With r2SCAN with HSE06 band edges, we obtain for interstitial Au in alpha-quartz GeO2 (P3121) (remark: a lower state may be missing; spin-orbit coupling matters here, and is left out; less sure for a partly filled d or f shell; an unsure finite-size correction; the carriers may be the host's own; a charge may not be stable; the host's gap may be too narrow) a (2+/3+) thermodynamic transition level above the valence band edge of 0.81 eV and a (2+/3+) thermodynamic transition level below the conduction band edge of 4.67 eV.
With DFT-r2SCAN, we obtain for Sb solute atom at the Σ9 (114) symmetric tilt grain boundary about the [1-10] axis in body-centred cubic Mo (substituting for Mo 1.3 Å from the boundary plane, one solute atom per 0.84 nm²) (remark: this method missed its lab check) a segregation energy relative to a substitutional site in bulk Mo (negative = favorable segregation) of -0.56 eV.
With r2SCAN on HSE06 geometries, we obtain for B on Ga's site next to O on As's site in zinc-blende GaAs (F-43m) (charge 0, spin 1/2, about C3v symmetry, nucleus: O with 3 Ga at 1.99 Å, part of the defect, 3.58 Å from the atom with the most spin) (remark: this charge is never the stable one) a ¹⁷O quadrupolar coupling constant C_Q of 7.41 MHz and an atomic spin population (Voronoi partitioning) of 0.029 electrons.
With ωB97X-D3(BJ), we obtain for gaseous Fe(cod)⁻ (quartet, anion of: (1,5-cyclooctadiene)iron) (remark: a ground state's spin is unsure; more diffuse functions might bind the anion more) a Hirshfeld charge on Fe of -0.28 e, a net Hirshfeld charge on 1,5-cod of -0.72 e, a net Hirshfeld spin population at the Fe site of 3.45 and a Hirshfeld spin population on the 1,5-cyclooctadiene ligand of -0.46.
With PBEsol on rescaled r2SCAN geometries, we obtain for a free-standing (0001) slab, 2 nm thick, of Cu2Al3 (P-3m1) (20 atomic layers, both faces Al-terminated and cut 0.95 Å above the next Cu layer, 300 K, current along [11-20]) (remark: not checked against measurements; run without spin, though it may be magnetic) a width-normalized ballistic conductance at ΔE_F = -0.2 eV of 15.6 G₀/nm, a width-normalized ballistic conductance at ΔE_F = -0.1 eV of 15.6 G₀/nm, a width-normalized ballistic conductance at ΔE_F = +0.1 eV of 15.9 G₀/nm and a width-normalized ballistic conductance at ΔE_F = +0.2 eV of 15.1 G₀/nm.
Calculations on Si3H8* dissociation to SiH3SiHSiH3* + H* on the (111) face of Si-terminated CoSi2 carrying 1.3 ⁱPr-amd per nm² (1.49 nm² cell, iPr-amd: N,N'-diisopropylacetamidinate) with harmonic transition-state theory on rev-vdW-DF2 (remark: this method missed its lab check on clean surfaces' barriers) yield a log10(k_f/s⁻¹) at 200 °C of 5.4, a log10(k_f/s⁻¹) at 300 °C of 6.5, a log10(k_f/s⁻¹) at 400 °C of 7.2 and a log10 of the probability of reaction per impinging gas molecule at 300 °C, provided the layer does not block it of -6.9.
With rev-vdW-DF2, we obtain for the band of the symmetric Si-O stretch of O bonded to Mo and Si (mixed with the Si-O stretch of O bonded to Mo and Si; Mo-O stretch of O bonded to Mo and Si; one mode per cell) at the reacting site after the step O-H* + (O)2MoCl3* → (O)3MoCl2* + HCl (earlier: MoCl5 binds at O-H and loses Cl as HCl, then the grafted group loses Cl as HCl to another O-H) on a-SiO2 terminated by OH at an areal density of 4.1 nm⁻² (1.5 nm² cell) (remark: such values missed their lab check in r2SCAN+rVV10; one small patch, and a learned potential made the glass; the product may have lower forms) a harmonic vibrational frequency of 946 cm^-1.
With DFT-r2SCAN, we obtain for Mg on Si's site next to vanadium (V, which isn't a vacancy) on Si's site in 4H-SiC (P63mc) (4H polytype, charge -1, Cs symmetry, local vibrational mode: the 5th highest of 5, mostly of atoms other than the defect's Mg, in a phonon gap) (remark: the structure may be metastable in r2SCAN) a kinetic energy distribution (KED) fraction for one carbon atom 2.13 Å from the defect's magnesium of 0.51, a fractional contribution of a nearby silicon atom to the kinetic energy of the mode (greater of 2 such contributions) of 0.09, a fraction of the mode's kinetic energy on a nearby Si atom (smaller contribution of 2 such atoms) of 0.09, a fractional contribution of the defect's magnesium atom to the kinetic energy of the mode of 0.03, a fractional contribution to the mode kinetic energy from a V atom in the neighbourhood of the defect of 0.02 and a fractional contribution to the mode kinetic energy from a C atom in the neighbourhood of the defect of 0.02.
Calculations on the reaction Zr(NMe3)2* + 4 F* → ZrF4(NMe3)2(g) at the added Zr atom (originally bonded to 6 F) on β-ZrF4(100) with one added ZrF4 unit (1.54 nm² cell) with r2SCAN+rVV10 (remark: not checked against measurements) yield an E_des of the etch product of 2.57 eV.
Calculations on the reaction Co(CH2CHCH2)(CO)3* → Co(CH2CHCH)(CO)3* + H* on Co/Si-terminated CoSi(100) precovered with 14.1 Si per nm² (1.56 nm² cell) with optB88-vdW//rev-vdW-DF2 (remark: this method puts whole depositions too far uphill; the surface itself rearranges; an adsorbed state may be short-lived) yield an energy change of the surface reaction, each species adsorbed on its own of -0.77 eV.
With DFT-HSE06, we obtain for B on Si's site next to interstitial H in HfSiO4 (I41/amd) (charge -1, spin 1/2, about C1 symmetry, nucleus: O with 1 Si at 1.65 Å and 2 Hf at 2.08 to 2.26 Å, 2.79 Å from the atom with the most spin) (remark: this charge is never the stable one) a ¹⁷O A_iso of -46.3 MHz, an axial component of the ¹⁷O hyperfine tensor, (A∥ − A_iso)/2 of -7.26 MHz, a ¹⁷O quadrupolar coupling constant C_Q of 3.07 MHz, an electric field gradient asymmetry parameter of 0.87, an atomic spin population (Voronoi partitioning) of 0.054 electrons and an atomic s spin population ρ_s (PAW sphere) of 0.005 electrons.
With LAK on r2SCAN geometries, we obtain for an O atom (bonded to 3 In and 1 Zn; 2.72 Å from the defect) at interstitial H (charge -1; as a hydroxyl; nearest metals Zn at 2.2 Å, In at 2.3 Å, In at 2.4 Å, In at 2.6 Å and Zn at 2.7 Å) in a-InZnO (In:Zn = 2:1) (remark: such values missed their lab check; a learned potential made the glass; it may ionize in a larger cell; metals trap two of the electrons, and in HSE06 such forms are almost never as stable as charge +1; includes a lasting rearrangement of the glass) a ¹⁷O quadrupole coupling constant (C_Q) of 2.19 MHz.
With DFT-r2SCAN, we obtain for Al_i migration in sinoite (disilicon dinitride oxide) (path: the lowest for long-range travel along one line, charge +3) (remark: not checked against measurements) a migration barrier at a hydrostatic volumetric strain of -1.5% of 1.038 eV, a migration barrier at a hydrostatic volumetric strain of +1.5% of 0.632 eV, a hopping barrier for (001) biaxial strain of -2% of 1.295 eV, a diffusion barrier under uniaxial [100] loading, strain -1% of 0.761 eV and a diffusion barrier under uniaxial [100] loading, strain +1% of 0.891 eV.
Calculations on the N–Sr complex (NO–SrZr) in monoclinic zirconium oxide (P21/c) (charge -1, on the O site with 3 Zr at 2.05 to 2.16 Å) with DFT-r2SCAN yield a Bader effective charge of an individual Zr atom at a distance of 2.4 Å from the defect center of 2.56 e, a Bader effective charge of an individual O atom at a distance of 2.5 Å from the defect center of -1.29 e, a Bader effective charge of an individual Zr atom at a distance of 2.6 Å from the defect center of 2.58 e, a mean Bader charge on the 2 O atoms in the lower-valued of 2 groups at 2.7 Å from the defect centre of -1.31 e, an O QTAIM charge (single atom, 2.7 Å from the defect centre, higher-valued of 2 site types there) of -0.98 e and an O Bader charge averaged over 2 atoms located 3.0 Å from the center of the defect of -1.33 e.
With rev-vdW-DF2 on r2SCAN+rVV10 geometries, we obtain for the reaction Sn-O + H2O → Sn-OH + H-O of one molecule with one Sn-O bond in amorphous SnO2 (at one 2.04 Å bond picked as typical, with the attacked Sn bonded to 7 O, and the leaving O to 3 Sn at angles of 109° and 133° to the bond) (remark: the same calculation in r2SCAN+rVV10 missed its lab check on reaction energies; a learned potential made the glass; other bonds change too; the search is unsure in glasses with a metal) a reaction energy relative to the gas-phase molecule and the pristine glass (negative = exothermic) of 1.30 eV.
Calculations on H2O* decomposition to OH* + H* over Ir(211) in the presence of coadsorbed ethylcyclopentadienyl (EtCp) at 1.6 nm⁻² (1.82 nm² cell) with optB88-vdW//rev-vdW-DF2 (remark: the same calculation in rev-vdW-DF2 missed its lab check on clean surfaces' barriers) yield a forward activation barrier from the adsorbed reactant of 0.51 eV and a reverse reaction barrier with respect to separately adsorbed products of 1.24 eV.
With DD-PBE0 on HSE06 geometries, we obtain for the Ca–Cd complex (CaGa–CdGa) in GaN (gallium(III) nitride) (charge +1, spin 3/2, about C1 symmetry, nucleus: Ga with 4 N at 1.92 to 1.96 Å, 1.96 Å from the atom with the most spin, the higher in isotropic coupling's size of 2 such) (remark: a state with opposed spins is lower; the ground state is unsure) a nuclear quadrupole coupling constant (NQCC) of gallium-69 of 20.8 MHz and an atomic spin population (Voronoi partitioning) of -0.007 electrons.
With ωB97M-V//ωB97X-D3(BJ), we obtain for the insertion reaction NiCl2 + SiCl2 → Ni(SiCl3)Cl in the gas phase (remark: this method missed its lab check on activation energies; spin-contaminated) an enthalpy barrier at 298 K with respect to the free reactants on the singlet potential energy surface of -7.1 kJ mol⁻¹.
With DFT-PBEsol, we obtain for Co (cobalt metal) (P63/mmc) (under a constant hydrostatic pressure of 4 GPa, in tension along [0001], other stresses relaxed, stress and strain counted from the hydrostatic state) a minimum phonon frequency over q-points commensurate with a small supercell at a tensile strain of 7.5% (excluding acoustic modes at Γ, imaginary given as negative) of 2.76 THz and a minimum phonon frequency over q-points commensurate with a small supercell at a tensile strain of 10% (excluding acoustic modes at Γ, imaginary given as negative) of 1.32 THz.
Calculations on the In solute atom at the (111) surface of Al (aluminium) (Fm-3m) (unreconstructed, with the B step (close-packed, with a triangular microfacet), on the vicinal (332) surface with terraces 13.1 Å wide, one In per 8.5 Å of step, relative to In in place of a top-layer Al atom in the terrace's middle) with RPBE on rescaled PBEsol geometries (remark: not checked against measurements) yield an E_site (solute replacing Al at the step edge) of -0.31 eV, a substitutional site energy at a surface-layer Al position at the step bottom of 0.39 eV, an energy of the adatom site at the step, with the extra Al atom at its bulk chemical potential of -0.31 eV and an energy of the terrace adatom site, with the extra Al atom at its bulk chemical potential of 0.03 eV.
Calculations on Pb-alloyed RP Sr5Ti4O13 (2 Sr → Pb per 2 f.u.) (lowest arrangement found, stress-free, space group P-1, the ideal Ruddlesden-Popper cell's axes a ≤ b) with PBEsol on r2SCAN+rVV10 geometries (remark: this method missed its lab check) yield a high-frequency dielectric constant along a of 6.36, an ion-clamped dielectric constant along b of 6.19 and a high-frequency dielectric constant along c of 6.19.
With ωB97X-D3(BJ), we obtain for the gas-phase formation of Mo(SiCl3)Br3 and SiBrCl3 from MoBr4 and Si2Cl6 by silylation a Mo-Si bond length in the first product (bond formed by the reaction) of 2.43 Å, a Mayer bond order (MBO) of the newly formed Mo–Si bond in the first product of 1.02, a charge on Mo in the first product from Hirshfeld population analysis of 0.41 e, a r(Si–Br) for the bond formed in the second product of 2.18 Å, a second-product Mayer bond order for the newly created Si–Br bond of 1.25 and a Hirshfeld charge of the silicon atom in the second product of 0.32 e.
Calculations on an N atom (in a molecule with no bond to the surface; bonded to 2 C and Zr; accepting an H bond from N; one of 4 alike) of intact adsorbed Zr(NEtMe)4 on β-Si3N4(0001) surface with 6.0 NH2 and 6.0 NH groups per nm² (coverage 0.67 per nm²) with PBEsol ΔSCF on r2SCAN+rVV10 geometries (remark: its lab check passed, but had no case like this) yield a N 1s BE (vs. E_vac of the adsorbate-free surface, one-point calibration to experiment) of 402.16 eV and a N 1s relative binding energy (substrate line set to zero) of 1.61 eV.
With rev-vdW-DF2, we obtain for WOCl4* dissociation into WCl4* and O* on the Si-terminated (112) surface of tetragonal WSi2 with 6.4 preadsorbed Cl atoms per nm² (1.24 nm² cell) (remark: the layer has a lower arrangement that the search missed; the saddle has no imaginary mode on a rigid slab; the surface itself rearranges; the layer rearranges into a higher form than its reference, and a lower one may exist; may include a further rebuilding of the surface; DFT didn't follow the whole path; the saddle is mainly another motion than the bond's breaking) a d(W–O) at the transition state for the bond being cleaved of 1.91 Å, a Bader charge on the adsorbate in the transition state (net) of -1.10 e and a ΔZPE‡ (forward) of -0.02 eV.
Calculations on an O atom (bonded to 1 Ga and 3 Zn; 2.72 Å from the defect) at an O vacancy holding two H (charge 0; as two H on metals; the missing O was bonded to 2 Ga and 1 Zn; nearest metals Ga at 1.7 Å, Ga at 2.0 Å, Zn at 2.4 Å, Zn at 3.0 Å and Zn at 3.3 Å) in a-GaZnO (Ga:Zn = 1:1) with DFT-r2SCAN (remark: such values missed their lab check; a learned potential made the glass) yield a ¹⁷O quadrupole coupling constant (C_Q) of 2.44 MHz and a quadrupolar asymmetry parameter η_Q of 0.75.
Calculations on cation–anion codoped Pca2₁ ZrO2 (Al on 3.12% of cation sites, Cl on 1.56% of anion sites) (stress-free, one quasi-random Zr31AlO63Cl cell) with DFT (LDA) (remark: not checked against measurements) yield a bulk modulus (Voigt–Reuss–Hill average) of 213 GPa and a shear modulus (Voigt–Reuss–Hill average) of 105 GPa.
Calculations on the reaction Si-C + H2 → Si-H + H-C of one molecule with one Si-C bond in amorphous hydrogenated silicon carbonitride (a-SiCN:H) containing 21 at.% hydrogen (Si46N32C26H28 model) (at one 1.91 Å bond picked as typical, with the attacked Si bonded to 2 N and 2 C, and the leaving C to 1 H and 3 Si at angles of 97°, 112° and 127° to the bond) with rev-vdW-DF2 on r2SCAN+rVV10 geometries (remark: not checked against measurements; the glass is a bond-switching model; this glass's gap and easiest reactions may be those of defects) yield an energy of the molecular precursor state relative to the gas-phase molecule plus the empty glass of -0.07 eV.
Calculations on an O atom (neighbours Zn at 1.96 Å (which has 4 O), Zn at 2.02 Å (4 O), Zn at 2.09 Å (4 O), In at 2.20 Å (6 O)) in amorphous InGaZnO4 quenched at 3 K/ps (defect-free, quenched sample 7, 1 eV broadening, energy scale calibrated to ZnO's measured peak) with r2SCAN with half a core hole (remark: such values missed their lab check; a learned potential made the glass) yield a photon energy at which the O K-edge absorption cross section first reaches 0.25 Mb of 531.96 eV, an O K-edge absorption centroid position in the 528–548 eV window of 538.43 eV, an O K-edge XANES peak energy (peak 1 of 4) of 534.3 eV, an absorption peak position E_peak at the O K edge (peak 2 of 4) of 536.4 eV, an O K-edge XANES peak position (peak 3 of 4) of 538.5 eV and an O K-edge XANES peak energy (peak 4 of 4) of 542.4 eV.
Calculations on B on Al's site next to a vacancy of Al in wurtzite AlN (P63mc) (charge -1, spin 1, about C1 symmetry) with r2SCAN on HSE06 geometries yield an integrated spin density summed over all Al sites of 0.01 electrons, an integrated spin density summed over all B sites of -0.02 electrons and an integrated spin density summed over all N sites of 2.01 electrons.
With RPBE//rev-vdW-DF2, we obtain for the reaction SiH2I2* → SiH2I* + I* on Si-terminated IrSi(011) (axes b < a < c) precovered with 2.5 CH2CHCH2 per nm² (1.57 nm² cell) (remark: it may split as it lands; the saddle is mainly another motion than the bond's breaking; the reactant is unbound in this method, so this means little) a forward activation barrier from the adsorbed reactant of 1.75 eV.
With r2SCAN on r2SCAN+rVV10 geometries, we obtain for a surface Cl atom (bonded to Si of the adsorbate; 1.7 Å above the adsorbate-free surface's top heavy atom) beside reacted SiH2 (turned into ClH2Si (with Cl from the slab, on Si)) on Si(100)-(2×1), with one Cl on each dimer atom (coverage 0.85 per nm²) (remark: other products may be lower) a Bader effective charge of chlorine in the ground state of -0.75 e and a Cl Bader charge (core-hole state, incl. hole charge) of 0.02 e.
With B2GP-PLYP-D3(BJ)//ωB97X-D3(BJ), we obtain for the gas-phase dissociative ionization e⁻ + PMe2(tBu) → PMe2⁺ + tBu + 2 e⁻ (remark: not checked against measurements) a thermochemical threshold E_th(0 K) of 10.65 eV.